Calculated properties

According to PET-MAD scaled to r²SCAN+rVV10, in a cluster expansion on structures that the potential relaxed and DFT didn't, CsPd5TlTe2 (space group P4/mmm) (pair: Te Tl) has an ordering energy by a learned potential's cluster expansion, scaled to DFT of 115 meV per atom.